Calculated properties

Compound; Symmetry; Method; Bulk modulus [GPa]
Zn2SeO; P-4m2; MACE-MPA-0 (machine-learned potential); 80